DFT results

compound & case & theory & rise of the AlH (at 10.19 fs) [Å] & rise of the AlH (at 21.2 fs) [Å] & rise of the AlH (at 33.24 fs) [Å] & rise of the AlH (at 46.35 fs) [Å] & rise of the AlH (at 61.75 fs) [Å] & rise of the AlH (at 85.95 fs) [Å] \\
\hline
pristine Al(111) after an uptake of 3.6 H atoms nm⁻² & recoil ejection of AlH from the surface, individual trajectory after a 3.645 eV surface-normal kick toward the vacuum on AlH as a whole, linked to the slab by 6 Al–Al bonds, its Al located 1.61 Å below the uppermost atom, 0.83 nm² cell at 0 K & r²SCAN molecular dynamics & 0.510 & 1.04 & 1.57 & 2.06 & 2.51 & 3.03 \\